DFT results

| formula | symmetry | theory | reflectance (450 nm) [%] | reflectance (550 nm) [%] | reflectance (633 nm) [%] | reflectance (650 nm) [%] |
|---|---|---|---|---|---|---|
| W<sub>7</sub>Ti | Im-3m | r²SCAN | 53 | 56 | 60 | 61 |
| ordered BaCuSb<sub>0.5</sub>P<sub>0.5</sub> | P-6m2 | r2SCAN+rVV10 | 35 | 40 | 39 | 40 |
| Zn<sub>5</sub>Cu<sub>6</sub>Mg | Cmmm | r²SCAN | 44 | 72 | 93 | 94 |
| Dy3Ru2Ge3 | Cmcm | r²SCAN | 43 | 43 | 45 | 45 |
| Zn<sub>3</sub>AgCa<sub>3</sub> | C2/m | r²SCAN | 68 | 71 | 74 | 74 |
| CuNiTiMg | F-43m | r²SCAN | 42 | 57 | 51 | 50 |
| PdCuSn2 | P21/m | r²SCAN | 64 | 68 | 72 | 72 |
| CuBa<sub>2</sub>P<sub>2</sub> | C2/m | r2SCAN+rVV10 | 39 | 35 | 36 | 36 |